Calculated properties

r²SCAN+U predicts that CuMnF6 (space group R-3) (remark: without LO-TO splitting) has a highest Γ-point phonon frequency of 584 cm-1. r²SCAN+U gives monoclinic AgBa$_2$Co$_3$F$_{12}$ (space group #12) (remark: without LO-TO splitting) a highest Γ-point phonon frequency of 638 cm-1. r²SCAN+U gives cubic FeO$_6$OsSr$_2$ (space group #225) (remark: has imaginary modes; without LO-TO splitting) a highest Γ-point phonon frequency of 814 cm-1. DFT (r2SCAN) predicts that orthorhombic Ba$_2$CaCrN$_4$ (space group #59) (remark: has imaginary modes; without LO-TO splitting) has a highest Γ-point phonon frequency of 874 cm-1. DFT (r2SCAN) predicts that rhombohedral CrLa$_6$O$_{12}$ (space group #148) (remark: has imaginary modes; without LO-TO splitting) has a highest Γ-point phonon frequency of 649 cm-1. r²SCAN+rVV10 gives AlAsS3 (space group C2/m) (remark: has imaginary modes; without LO-TO splitting) a highest Γ-point phonon frequency of 457 cm-1. DFT (r2SCAN) gives β-Li$_3$O$_4$Ta (space group #15) (remark: without LO-TO splitting) a highest Γ-point phonon frequency of 809 cm-1. r²SCAN+rVV10 predicts that Se2S (space group P21) (remark: without LO-TO splitting) has a highest Γ-point phonon frequency of 350 cm-1.